At the rVV10 level, RbLaTl2Br6 (R3) (remark: doubtful: it relaxed to a cell whose proportions differ from the given one's by over 8%) shows an elastic constant C13 of 10.80 GPa, an elastic constant C33 of 9.25 GPa, an elastic constant C44 of 3.08 GPa and a Poisson's ratio (Hill average) of 0.410.

At the GGA-PBEsol level, CaZn7O8 (P3m1, #156) shows an elastic constant C13 of 103.9 GPa, an elastic constant C33 of 181.3 GPa, an elastic constant C44 of 32.20 GPa and a Poisson's ratio (Hill average) of 0.381.

According to GGA-PBEsol, KPbIrH6 (P3m1) has an elastic constant C13 of 6.50 GPa, an elastic constant C33 of 18.63 GPa, an elastic constant C44 of 4.34 GPa and a Poisson's ratio (Hill average) of 0.284.

At the GGA-PBEsol level, YMn2Ga4 (I4/mmm) shows an elastic constant C13 of 38.85 GPa, an elastic constant C33 of 238.3 GPa, an elastic constant C44 of 39.50 GPa, a largest spin moment on one atom of 2.325 μB, a Poisson's ratio (Hill average) of 0.262 and a longitudinal speed of sound in a polycrystal of 4.937 km/s.

At the GGA-PBEsol level, CoPt2Ni3 (P-3m1, #164) shows an elastic constant C13 of 139.9 GPa, an elastic constant C33 of 415.3 GPa, an elastic constant C44 of 98.58 GPa, a largest spin moment on one atom of 1.884 μB, a Poisson's ratio (Hill average) of 0.295 and a longitudinal speed of sound in a polycrystal of 5.312 km/s.

According to GGA-PBEsol, V2MoAu (P4/mmm) has an elastic constant C13 of 162.6 GPa, an elastic constant C33 of 295.1 GPa, an elastic constant C44 of 72.03 GPa, a Poisson's ratio (Hill average) of 0.350, a longitudinal speed of sound in a polycrystal of 5.242 km/s and a transverse speed of sound in a polycrystal of 2.520 km/s.

According to GGA-PBEsol, BaLa2Co (R3m, #160) has an elastic constant C13 of 11.11 GPa, an elastic constant C33 of 29.98 GPa, an elastic constant C44 of 7.83 GPa, a Poisson's ratio (Hill average) of 0.319, a longitudinal speed of sound in a polycrystal of 2.421 km/s and a transverse speed of sound in a polycrystal of 1.250 km/s.

According to GGA-PBEsol, SrCa2Al (P4/mmm, #123) has an elastic constant C13 of 17.13 GPa, an elastic constant C33 of 31.96 GPa, an elastic constant C44 of 15.89 GPa, a Poisson's ratio (Hill average) of 0.247, a longitudinal speed of sound in a polycrystal of 4.155 km/s and a transverse speed of sound in a polycrystal of 2.408 km/s.